Calculated properties

With LAK + Landauer transport, we obtain for the Σ5 (430)/(100)[001] asymmetric tilt grain boundary in bcc Ta (remark: the same calculation in r2SCAN missed its lab check) a resistance-area product of 0.872 fΩ m², an average reflection probability R for electrons incident from the (430) grain of 58.6 %, an average reflection probability R for electrons incident from the (100) grain of 59.7 % and a ballistic Landauer conductance per unit area of 0.6782 ×10¹⁵ S/m².

Calculations on the Si-O bond-breaking step in wet etching of low-k SiCOH (modeled by the Si(CH$_{3}$)$_{2}$F-OSiH$_{3}$ cluster) by H$_{3}$PO$_{4}$ in water (3 extra explicit H2O, [etchant] = 1 M, associative pathway) with ωB97M-V/SMD//B3LYP-D4 (remark: this method missed its lab check; in ωB97M-V/SMD it lies below a neighboring minimum, so is no barrier from that side) yield a ΔG of TS1 for Si-O bond formation at 25 °C with respect to the separate reactants of 75.4 kJ mol⁻¹.

With rev-vdW-DF2, we obtain for a substitutional Br impurity at a lattice site 2.3 Å beneath the (111) surface of Pd (remark: this method missed its lab check on pure metals) a formation energy of substitutional Br on the Pd site relative to HBr(g) − 1/2 H$_{2}$(g) and Pd(s) of 1.38 eV and a segregation energy relative to the equivalent site 4.5 Å below the surface (negative if this site is favored) of -0.02 eV.

With r2SCAN+rVV10, we obtain for the ligand transfer O* + COF2 → O-COF* + F*, which hands F to a top Hf atom (originally bonded to 6 O) on bare monoclinic HfO2(-111) (1.31 nm² cell) (remark: not checked against measurements; no saddle was found; the barrier from the intact adsorbed state is unknown) an E$_{a}$ from the initial state of the path of 0.00 eV.